Computed values

At the r²SCAN+rVV10 level, the reaction Ga-O-H* + Sn(NMe2)4 → Ga-O-Sn(NMe2)3* + HNMe2 (next cycle's ligand exchange; following O-H* + GaMe3 → O-GaMe2* + CH4 and then O-GaMe2* + H2O → O-GaMe(OH)* + CH4 and then O-GaMe(OH)* + H2O → O-Ga(OH)2* + CH4; the grafted Ga is bonded to one O and one OH of the surface) on low-cristobalite SiO2(101) carrying 4.9 single (Q³) SiOH groups per 100 Å² (1.63 nm² supercell) (remark: the starting surface has a lower form) shows a highest occupied level of the slab (before the step, relative to vacuum) of -7.76 eV, a lowest unoccupied level of the slab (before the step, relative to vacuum) of -1.70 eV and a change in the cell's outward dipole (at the transition state, from the surface before the step) of 0.88 e Å.